First-principles data

tetragonal lanthanum iridium palladium silicide LaIrPdSi₂ in I-4m2, tetragonal / r2SCAN / mean Bader atomic volume of lanthanum: 20.1 Å³ / mean Bader atomic volume of iridium: 22.2 Å³ / mean Bader atomic volume of palladium: 18.0 Å³ / mean Bader atomic volume of silicon: 14.6 Å³